Simulation summary

r²SCAN predicts that an O atom (bonded to 3 Ga; 2.76 Å from the defect) at an O vacancy holding one H (charge +1; as H on metal; the missing O was bonded to 4 Ga; nearest metals Ga at 1.9 Å, Ga at 2.1 Å, Ga at 2.5 Å, Ga at 2.7 Å and Ga at 3.0 Å) in amorphous In-Ga oxide (In:Ga = 1:5) (remark: such values missed their lab check; a learned potential made the glass; the structure isn't a minimum in HSE06; includes a lasting rearrangement of the glass) has a quadrupole coupling C_Q of ¹⁷O of 6.84 MHz and a field-gradient asymmetry η of 0.25.